First-principles data

Formula  System  Functional  Remark  Result
β-Si3N4 (0001) surface without adsorbates  surface N atom (bonded to 2 Si, and to N of the adsorbate; 0.3 Å below the adsorbate-free surface's top heavy atom) beside intact adsorbed N2O, coverage 0.67 per nm²  r²SCAN on r²SCAN+rVV10 geometries  the surface is metastable, as it has a lower form  Bader charge on N in the ground state -1.35 e; net Bader charge of the core-ionized nitrogen atom, core-hole charge included -1.14 e
2H-AlN  N_i–Hf_Al center, charge 0  r²SCAN  -  Bader partial charge q on one nitrogen atom lying 1.0 Å from the defect center -1.44 e; Bader partial charge q on one nitrogen atom lying 1.5 Å from the defect center -1.44 e; Bader partial charge q on one nitrogen atom lying 2.3 Å from the defect center -2.23 e; Bader partial charge q on one aluminum atom lying 2.4 Å from the defect center 2.43 e; Bader partial charge q on one nitrogen atom lying 2.4 Å from the defect center -2.19 e; Bader partial charge q on one aluminum atom lying 2.5 Å from the defect center 2.39 e
aminated monoclinic HfO2(001), with 3.8 bridging NH2 and 3.8 bridging OH per nm²  N atom (bonded to 2 C and Hf; one of 3 alike) of intact adsorbed Hf(NMe2)4, coverage 0.95 per nm²  r²SCAN on r²SCAN+rVV10 geometries  the surface is metastable, as it has a lower form; at best metastable, as a reacted form is lower  Bader charge on N in the ground state -1.26 e; net Bader charge of the core-ionized nitrogen atom, core-hole charge included -1.19 e; increase in the adsorbate's Bader electron population with the core hole (an overestimate of the charge transfer) 0.16; initial-state ΔBE(N 1s) range across like atoms (max − min) 0.54 eV